crystal, case, method, remark, result
amorphous InGaO_x (In/Ga = 2/1), "In atom (bonded to 5 O; 3.02 Å from the defect) at two interstitial H from a split H2 (charge 0; as one H on metal and a hydroxyl; the metals nearest to either H are In at 1.7 Å, Ga at 2.5 Å, In at 2.7 Å, In at 2.8 Å and In at 3.0 Å)", LAK on r2SCAN geometries, "such values missed their lab check, which had only other elements; a learned potential made the glass", indium-115 quadrupolar coupling C_Q 306 MHz
amorphous indium gallium zinc oxide with an atomic ratio of In:Ga:Zn = 10:1:1, "In atom (bonded to 5 O; 2.71 Å from the defect) at interstitial H (charge -1; as a hydroxyl; nearest metals In at 2.4 Å, In at 2.5 Å, In at 2.7 Å, In at 2.9 Å and Ga at 3.2 Å)", HSE06 on r2SCAN geometries, "such values missed their lab check, which had only other elements; a learned potential made the glass; it may ionize in a larger cell; metals trap two of the electrons, and in HSE06 such forms are almost never as stable as charge +1; includes a lasting rearrangement of the glass", indium-115 quadrupolar coupling C_Q 400 MHz
amorphous In2O3 (a-In2O3), "In atom (bonded to 5 O; 3.23 Å from the defect) at an O vacancy holding two H (charge +2; as one H on metal and a hydroxyl; the missing O was bonded to 3 In; nearest metals In at 2.2 Å, In at 2.3 Å, In at 2.4 Å, In at 3.2 Å and In at 3.2 Å)", DFT (r2SCAN), "such values missed their lab check, which had only other elements; a learned potential made the glass", indium-115 quadrupolar coupling C_Q -259 MHz; η (EFG) 0.58
amorphous indium gallium zinc oxide with an atomic ratio of In:Ga:Zn = 2:3:1, "In atom (bonded to 5 O; 2.74 Å from the defect) at interstitial H (charge +1; as a hydroxyl; nearest metals Ga at 2.6 Å, Zn at 2.6 Å, In at 2.7 Å, In at 2.7 Å and In at 2.7 Å)", HSE06 on r2SCAN geometries, "such values missed their lab check, which had only other elements; a learned potential made the glass; the structure isn't a minimum in HSE06; includes a lasting rearrangement of the glass", indium-115 quadrupolar coupling C_Q 247 MHz
amorphous indium gallium zinc oxide with an atomic ratio of In:Ga:Zn = 1:4:1, "In atom (bonded to 6 O at 2.10 to 2.47 Å), defect-free, quenched sample 8", HSE06 on r2SCAN geometries, "such values missed their lab check, which had only other elements; a learned potential made the glass", indium-115 quadrupolar coupling C_Q 168 MHz
amorphous In-Ga oxide (In:Ga = 3:1), "In atom (bonded to 5 O; 3.43 Å from the defect) at two interstitial H from a split H2 (charge 0; as one H on metal and a hydroxyl; the metals nearest to either H are In at 1.9 Å, In at 2.4 Å, Ga at 2.4 Å, In at 2.5 Å and In at 2.9 Å)", HSE06 on r2SCAN geometries, "such values missed their lab check, which had only other elements; a learned potential made the glass; the sign means little, as η is near 1", indium-115 quadrupolar coupling C_Q 135 MHz
amorphous InGaO_x (In/Ga = 1/2), "In atom (bonded to 6 O; 3.67 Å from the defect) at interstitial H (charge -1; as a hydroxyl; nearest metals Ga at 2.5 Å, Ga at 2.5 Å, Ga at 2.5 Å, Ga at 2.6 Å and In at 2.8 Å)", LAK on r2SCAN geometries, "such values missed their lab check, which had only other elements; a learned potential made the glass; metals trap two of the electrons, and in HSE06 such forms are almost never as stable as charge +1; includes a lasting rearrangement of the glass", indium-115 quadrupolar coupling C_Q -162 MHz
amorphous InZnO_x (In/Zn = 2/1), "In atom (bonded to 5 O; 3.49 Å from the defect) at interstitial H (charge -1; as a hydroxyl; nearest metals Zn at 2.5 Å, Zn at 2.6 Å, Zn at 2.6 Å, In at 2.7 Å and In at 2.8 Å)", LAK on r2SCAN geometries, "such values missed their lab check, which had only other elements; a learned potential made the glass; it may ionize in a larger cell; metals trap two of the electrons, and in HSE06 such forms are almost never as stable as charge +1", indium-115 quadrupolar coupling C_Q -197 MHz
amorphous indium gallium zinc oxide with an atomic ratio of In:Ga:Zn = 2:1:2, "In atom (bonded to 6 O; to 5 O without the defect; 3.71 Å from the defect) at an O vacancy (charge +2; the missing O was bonded to 3 In; nearest metals In at 2.3 Å, In at 2.4 Å, In at 2.5 Å, Zn at 3.2 Å and In at 3.4 Å)", LAK on r2SCAN geometries, "such values missed their lab check, which had only other elements; a learned potential made the glass; includes a lasting rearrangement of the glass", indium-115 quadrupolar coupling C_Q -227 MHz
amorphous indium gallium zinc oxide with an atomic ratio of In:Ga:Zn = 3:1:1, "In atom (bonded to 5 O and 1 H; to 6 O without the defect; 2.17 Å from the defect) at an O vacancy holding one H (charge +1; as H on metal; the missing O was bonded to 2 In, 1 Ga and 1 Zn; nearest metals Ga at 1.7 Å, In at 2.2 Å, In at 2.3 Å, Zn at 2.7 Å and Ga at 3.2 Å)", LAK on r2SCAN geometries, "such values missed their lab check, which had only other elements; a learned potential made the glass; includes a lasting rearrangement of the glass", indium-115 quadrupolar coupling C_Q 230 MHz
amorphous In-Ga-Zn oxide (In:Ga:Zn = 1:3:6), "In atom (bonded to 5 O at 2.07 to 2.34 Å), defect-free, quenched sample 7", HSE06 on r2SCAN geometries, "such values missed their lab check, which had only other elements; a learned potential made the glass", indium-115 quadrupolar coupling C_Q 231 MHz
amorphous In-Zn oxide (In:Zn = 5:1), "In atom (bonded to 5 O at 2.09 to 2.24 Å), defect-free, quenched sample 7", DFT (r2SCAN), "such values missed their lab check, which had only other elements; a learned potential made the glass", indium-115 quadrupolar coupling C_Q -153 MHz; η (EFG) 0.66
amorphous indium gallium zinc oxide with an atomic ratio of In:Ga:Zn = 3:2:1, "In atom (bonded to 6 O; 3.85 Å from the defect) at an O vacancy holding two H (charge 0; as two H on metals; the missing O was bonded to 3 In and 1 Ga; nearest metals In at 2.1 Å, Ga at 2.2 Å, In at 2.4 Å, In at 2.4 Å and Ga at 3.7 Å)", DFT (r2SCAN), "such values missed their lab check, which had only other elements; a learned potential made the glass", indium-115 quadrupolar coupling C_Q -296 MHz; η (EFG) 0.67
amorphous indium gallium zinc oxide with an atomic ratio of In:Ga:Zn = 5:1:6, "In atom (with a share of the trapped electrons; neighbours O at 2.14, 2.20, 2.24 and 2.36 Å; H at 2.03 Å; nearest metal In at 2.89 Å; 1.85 Å from the defect) at an O vacancy with one H 2.6 Å away (charge -1; as H on metal; the missing O was bonded to 2 In and 2 Zn; the metals nearest to the vacant site are In at 1.6 Å, In at 1.9 Å, Zn at 2.6 Å, Zn at 2.7 Å and Zn at 2.9 Å)", HSE06 on r2SCAN geometries, "such values missed their lab check, which had only other elements; a learned potential made the glass; it may ionize in a larger cell; metals trap two of the electrons, and in HSE06 such forms are almost never as stable as charge +1", indium-115 quadrupolar coupling C_Q 174 MHz; η (EFG) 0.85
amorphous indium gallium zinc oxide with an atomic ratio of In:Ga:Zn = 4:1:1, "In atom (bonded to 5 O; 2.68 Å from the defect) at an O vacancy (charge 0; the missing O was bonded to 4 In; nearest metals In at 1.8 Å, In at 2.0 Å, In at 2.4 Å, In at 2.7 Å and In at 3.6 Å)", HSE06 on r2SCAN geometries, "such values missed their lab check, which had only other elements; a learned potential made the glass; it may ionize in a larger cell", indium-115 quadrupolar coupling C_Q 332 MHz
amorphous indium gallium zinc oxide with an atomic ratio of In:Ga:Zn = 2:1:3, "In atom (bonded to 6 O at 2.03 to 2.37 Å), defect-free, quenched sample 4", HSE06 on r2SCAN geometries, "such values missed their lab check, which had only other elements; a learned potential made the glass; the sign means little, as η is near 1", indium-115 quadrupolar coupling C_Q -360 MHz